Simulation summary

compound; symmetry; system; functional; remark; result
orthorhombic GeSi₈C; Imm2; -; HSE; -; density of states N(E) averaged over approximately E_F ± 0.4 eV 0.018 states/eV per atom
Y3Pt2Ni; P4/mmm; -; HISS; -; "density of states N(E) averaged over approximately E_F ± 0.4 eV 0.452 states/eV per atom; polycrystalline shear modulus in the Voigt-Reuss-Hill approximation 44.18 GPa; E_VRH 116.4 GPa; elastic stiffness coefficient c11 182.1 GPa; elastic stiffness coefficient c12 65.03 GPa; elastic stiffness coefficient c13 69.82 GPa"
tetragonal ScTaGa; P4/nmm; -; GGA-PBEsol; -; density of states N(E) averaged over approximately E_F ± 0.4 eV 0.705 states/eV per atom
cubic ScRhPtZn; F4̄3m; neutral Rh antisite on the Pt site (RhPt), cell size N_atoms = 32; SCAN+rVV10; doubtful; density of states N(E) averaged over approximately E_F ± 0.4 eV 0.247 states/eV per atom
K4NiO4; C2/m; -; optPBE-vdW; -; "density of states N(E) averaged over approximately E_F ± 0.4 eV 0.657 states/eV per atom; spin polarization near the Fermi level -79.86 %; largest atomic spin magnetic moment 0.818 μB"
cubic ZnO₂; Fm3̄m; -; revTPSS; -; density of states N(E) averaged over approximately E_F ± 0.4 eV 1.120 states/eV per atom
Pt2Pd8Bi; P-1; -; GGA-PBEsol; -; density of states N(E) averaged over approximately E_F ± 0.4 eV 1.222 states/eV per atom
trigonal Ag₃In₄Sn; P3m1; Sb replacing Sn (SbSn), 1 out of 4; HSE; doubtful: the cells may differ in a second way, such as a distortion that only some of them made, so their differences needn't come from the stated change; density of states N(E) averaged over approximately E_F ± 0.4 eV 0.332 states/eV per atom
cubic MgYAgCu; F4̄3m; neutral Mg vacancy (VMg), cell size N_atoms = 32; r²SCAN; -; density of states N(E) averaged over approximately E_F ± 0.4 eV 0.629 states/eV per atom
Fe5Al; C2/m; -; GGA-PBEsol; -; "density of states N(E) averaged over approximately E_F ± 0.4 eV 0.979 states/eV per atom; spin polarization near the Fermi level -10.65 %; largest atomic spin magnetic moment 2.219 μB"
δ-Pd₂Al₃; P3̄m1; Ge replacing Pd (GePd), 3.57% Ge-doped; r²SCAN; -; density of states N(E) averaged over approximately E_F ± 0.4 eV 0.204 states/eV per atom
tetragonal CoPtNi₂Al₄; I4/mmm; neutral Pt antisite on the Ni site (PtNi), cell size N_atoms = 32; HSE; -; "density of states N(E) averaged over approximately E_F ± 0.4 eV 0.186 states/eV per atom; spin polarization near the Fermi level 16.77 %; net magnetic moment of the simulation cell (spin only) 8.253 μB; largest atomic spin magnetic moment 1.614 μB"
rhombohedral SrMg₂ScAu₄; R3̄m; neutral Sr vacancy (VSr), cell size N_atoms = 32; r²SCAN; -; density of states N(E) averaged over approximately E_F ± 0.4 eV 0.534 states/eV per atom
AlB2; P6/mmm; Mn substituting for Al, 1 in 24; HSE; -; "density of states N(E) averaged over approximately E_F ± 0.4 eV 0.111 states/eV per atom; spin polarization near the Fermi level -1.61 %; net magnetic moment of the simulation cell (spin only) 3.957 μB; largest atomic spin magnetic moment 3.968 μB"
beta1-Cu3Al; Fm-3m; -; HSE12; -; density of states N(E) averaged over approximately E_F ± 0.4 eV 0.213 states/eV per atom
Sc5SbTe4; I4/m; Se substituting for Te, 1 in 12; r²SCAN+SOC; -; density of states N(E) averaged over approximately E_F ± 0.4 eV 0.669 states/eV per atom
rhombohedral SrCuAl₂; R3̄m; Zr replacing Sr (ZrSr), 1 out of 8; HSE; -; density of states N(E) averaged over approximately E_F ± 0.4 eV 0.409 states/eV per atom
TaFe2Sn; Fm-3m; Sb substituting for Sn, 1 in 8; r²SCAN+rVV10; not the ground state; "density of states N(E) averaged over approximately E_F ± 0.4 eV 0.867 states/eV per atom; spin polarization near the Fermi level -55.74 %; net magnetic moment of the simulation cell (spin only) 24.71 μB; largest atomic spin magnetic moment 2.027 μB"
HfNi4Al3; R-3m; Cd substituting for Al (8-fold site), 1 in 12; GGA-PBEsol; -; density of states N(E) averaged over approximately E_F ± 0.4 eV 0.510 states/eV per atom
tetragonal Ti₂NbSn; P4₂/mmc; As replacing Sn (AsSn), 1 out of 8; OFR2; -; density of states N(E) averaged over approximately E_F ± 0.4 eV 1.314 states/eV per atom
hexagonal TiCrC₂; P6₃/mmc; Si replacing C (SiC), 1 out of 16; vdW-DF3-opt1; -; density of states N(E) averaged over approximately E_F ± 0.4 eV 0.368 states/eV per atom
monoclinic Pt₂Se₃Te; C2/m; -; r²SCAN; -; density of states N(E) averaged over approximately E_F ± 0.4 eV 0.278 states/eV per atom
Al4Nb3C6; R-3m; -; EV93; -; density of states N(E) averaged over approximately E_F ± 0.4 eV 0.248 states/eV per atom
MgCo2AsP; Fmm2; -; GGA-PBEsol; -; "density of states N(E) averaged over approximately E_F ± 0.4 eV 0.625 states/eV per atom; polycrystalline shear modulus in the Voigt-Reuss-Hill approximation 47.05 GPa; E_VRH 127.1 GPa; alloy formation enthalpy from the I4/mmm parent compounds MgCo₂P₂ and MgCo₂As₂ 8.849 meV/atom; Poisson's ratio (Voigt–Reuss–Hill average) 0.351; polycrystalline longitudinal sound velocity 5.799 km s⁻¹"